1. Na4TeO5 [P-1, no. 2], +3.6% biaxial strain in the (001) plane: MACE-MPA-0 (machine-learned potential) energy relative to the unstrained cell 9.446 meV/atom, mean in-plane stress, positive in tension 2.849 GPa
2. LiKH2S2 [P-4m2, no. 115], at 12 GPa: GW (G₀W₀@LDA) theoretical smallest direct gap 3.907 eV